DFT results

CoAuCu3In (P3m1)
functional: HSE06
density of states within about 0.2 eV of the Fermi energy: 0.277 states/eV per atom
spin polarization ratio near the Fermi energy: -11.29 %
maximum local spin moment: 2.020 Bohr magnetons

cubic CaVO3 (Pm-3m)
functional: PBEsol
remark: doubtful
net spin moment: 0.05 μB per atom